With DFT (PBEsol), we obtain for Fe$_2$RuRhPt$_2$ (space group No. 99) (1 + 1 superlattice) (remark: not the ground state) a mean atomic volume of 13.2 A^3/atom.